Task: estimate the DFT (PBEsol) result for a (11-20) film of Sc2Ag2C (about 10 Å thick (on the ordered crystal's own axes), with Hf for the outermost Sc).
Answer: density of states within about 0.2 eV of the Fermi level 0.566 states/eV per atom

Task: estimate the r2SCAN meta-GGA result for a slab model of the (101) surface of Au2In (~9 Å thick) (remark: doubtful).
Answer: density of states within about 0.2 eV of the Fermi level 0.349 states/eV per atom

Task: estimate the DFT-LDA result for the Sr2Ga3(001) surface (Cmcm) (t_film = 6.5 Å).
Answer: density of states within about 0.2 eV of the Fermi level 0.736 states/eV per atom

Q: What does DFT (PBEsol) give for the La2NiSb(010) surface (Pnma) (t_film = 4.5 Å)?
A: The density of states within about 0.2 eV of the Fermi level is 1.255 states/eV per atom.